Ta3NbW2Ru2 in Pmm2; HSE06 (remark: doubtful: it includes the strain energy of another functional's geometry); formation energy -0.38 eV per atom
Ni3Sn4 in C2/m, at 15 GPa; PET-OMat-S (machine-learned potential) (remark: without LO-TO splitting); highest Γ-point phonon frequency 297 cm-1
AgHfPd2 in P4/mmm, #123; PBEsol (remark: without LO-TO splitting); highest Γ-point phonon frequency 188 cm-1
K5H4F in R-3m, #166, +3.6% [0001]/[11-20] shear strain; PBEsol; E_strain 1.149 meV per atom; shear stress τ 0.484 GPa